When a Si atom (bonded to 4 C at 1.91 to 2.01 Å; 2.8 Å from the defect's centre; 1.1 Å into the 4H-SiC from the interface at the C face (000-1) of 4H-SiC) at an O vacancy (charge 0; 0.7 Å into the amorphous SiO2 from the interface at the C face (000-1) of 4H-SiC) in a stack of SiO2/4H-SiC structure with polar interfaces is calculated with PBEsol ΔSCF on HSE06 geometries (remark: atoms' shifts narrowly missed their lab check; one small model of the interface; the frozen core made Si's shifts 12% too large in test molecules), the core-level Si 2p binding-energy shift (relative to the same atom without the defect) is 0.37 eV, the initial-state part of the Si 2p shift (relative to the same atom without the defect) is 0.41 eV and the final-state (screening) part of the Si 2p shift (relative to the same atom without the defect) is -0.04 eV.
When a Si atom (bonded to 4 O at 1.62 to 1.65 Å; 3.9 Å from the defect's centre; 2.3 Å into the amorphous SiO2 from the other interface) at interstitial H (charge +1; 5.4 Å into the amorphous SiO2 from the interface) in a stack of SiO2/Si(001) (model 2) is calculated with PBEsol ΔSCF on HSE06 geometries (remark: atoms' shifts narrowly missed their lab check; one small model of the interface; the frozen core made Si's shifts 12% too large in test molecules), the core-level Si 2p binding-energy shift (relative to the same atom without the defect) is 0.59 eV, the initial-state part of the Si 2p shift (relative to the same atom without the defect) is 0.61 eV and the final-state (screening) part of the Si 2p shift (relative to the same atom without the defect) is -0.02 eV.
We ran HSE06 ΔSCF on a Si atom (bonded to 3 Si at 2.33 to 2.35 Å; 0.0 Å from the defect's centre; 0.5 Å into the Si0.75Ge0.25 from the interface) at a Si dangling bond (backed by three Si, a centre of the Pb family) (charge -1; 0.5 Å into the Si0.75Ge0.25 from the interface) in a stack of SiO2 on Si0.75Ge0.25(110) biaxially strained to the Si lattice constant (remark: atoms' shifts narrowly missed their lab check; one small model of the interface; the frozen core made Si's shifts 12% too large in test molecules) and found that its core-level Si 2p binding-energy shift (relative to the same atom without the defect) is -1.53 eV.
We ran HSE06 ΔSCF on r2SCAN geometries on the complex formed by a Ti substitutional on Si and an interstitial H atom in 4H-SiC in P63mc, no. 186 (4H polytype, charge -1, on the Si site with 4 C at 1.88 to 1.89 Å, atom: Si with 4 C at 1.86 to 1.92 Å, 1.9 Å from the defect) (remark: such values missed their lab check; the frozen core may make Si's shifts 10 to 20% too large) and found that its core-level Si 2p binding-energy shift (relative to the same site in the perfect crystal) is -0.45 eV and its core-level Si 2p binding-energy shift (relative to the mean over Si's sites in the perfect crystal) is -0.47 eV.
We ran r2SCAN ΔSCF on HSE06 geometries on a Si atom (bonded to 3 O at 1.61 to 1.65 Å and 1 Si at 2.58 Å; 1.4 Å from the defect's centre; 3.4 Å into the amorphous SiO2 from the interface) at an O vacancy (charge 0; 3.1 Å into the amorphous SiO2 from the interface) in a stack of amorphous ZrO2 on amorphous SiO2 (remark: atoms' shifts narrowly missed their lab check; one small model of the interface; the frozen core made Si's shifts 12% too large in test molecules) and found that its core-level Si 2p binding-energy shift (relative to the same atom without the defect) is -0.65 eV.
When a Si atom (bonded to 1 O at 1.60 Å, 1 F at 1.67 Å and 2 Si at 2.33 to 2.36 Å; bonded to the added F; 0.5 Å into the Si from the interface) at an O vacancy with added F (charge +1; 0.5 Å into the amorphous HfO2 from the interface) in a stack of HfO2-on-silicon system with (001) substrate orientation is calculated with PBEsol ΔSCF on HSE06 geometries (remark: atoms' shifts narrowly missed their lab check; one small model of the interface; the frozen core made Si's shifts 12% too large in test molecules), the core-level Si 2p binding-energy shift (relative to the mean line inside the Si without the defect) is 1.87 eV, the initial-state part of the Si 2p shift (relative to the mean line inside the Si without the defect) is 1.25 eV and the final-state (screening) part of the Si 2p shift (relative to the mean line inside the Si without the defect) is 0.62 eV.
We ran HSE06 ΔSCF on a Si atom (bonded to 3 O at 1.60 to 1.64 Å and 1 N at 1.85 Å; bonded to the added N; 1.3 Å into the amorphous SiO2 from the interface) at an O vacancy with added N (charge +3; 0.6 Å into the amorphous SiO2 from the interface) in a stack of amorphous SiO2 with a monoclinic HfO2(001) overlayer (remark: atoms' shifts narrowly missed their lab check; one small model of the interface; includes a wider rearrangement of the stack; atoms move off their sites; the atoms were relaxed in a higher electronic state; the frozen core made Si's shifts 12% too large in test molecules) and found that its core-level Si 2p binding-energy shift (relative to the same atom without the defect) is 1.23 eV.
We ran HSE06 ΔSCF on a Si atom (bonded to 4 N at 1.70 to 1.84 Å; 1.9 Å from the defect's centre; 3.6 Å into the amorphous Si2N2O from the other interface) at an N vacancy (charge +1; 4.6 Å into the amorphous Si2N2O from the interface) in a stack of Si2N2O-on-silicon system with (001) substrate orientation (remark: atoms' shifts narrowly missed their lab check; one small model of the interface; the frozen core made Si's shifts 12% too large in test molecules) and found that its core-level Si 2p binding-energy shift (relative to the same atom without the defect) is 0.43 eV.